Formula  Symmetry  Functional  Static permittivity that screens a point charge
BaS2  C2/c  r2SCAN+rVV10  9.1